Simulation summary

[r2SCAN+rVV10] Cl_Se-substituted γ-InSe (R3m) at an Cl fraction of 6.25% on the Se site, 1.1×10²¹ cm⁻³, bulk layered crystal, periodic array of neutral dopants, site beside 3 In (in its layer's upper half, along z), at the undoped r2SCAN+rVV10 lattice, site symmetry 3m (remark: not checked against measurements): avg. NN bond length at the Cl atom = 2.735 angstrom, shift of Cl away from its nominal lattice site = 0.03 angstrom, average first-shell distance around the replaced atom in the undoped lattice = 2.645 angstrom